First-principles data

Formula, Space group, Functional, Density of states at the Fermi energy [per eV per atom]
Li₅Pd₆Sn, "Cmmm, #65", r2SCAN meta-GGA, 0.22
Ca₂AuAl, "P2₁/m, #11", r2SCAN meta-GGA, 0.66
MnCu₅, "Cmmm, #65", r2SCAN meta-GGA, 0.34
Mn2Pt8P, P4/mmm, r2SCAN meta-GGA, 0.57